## AsGa, V_{Ga}–B_{Ga} complex, charge -2, spin 1/2, about Cs symmetry, nucleus: Ga with 4 As at 2.45 to 2.49 Å, 6.1 Å from the atom with the most spin, mean of 2 alike
HSE06 results
remark: the isotropic part lacks core polarization
isotropic ⁶⁹Ga hyperfine coupling a: 45.3 MHz
axial ⁶⁹Ga hyperfine coupling b (A∥ = a + 2b): 5.41 MHz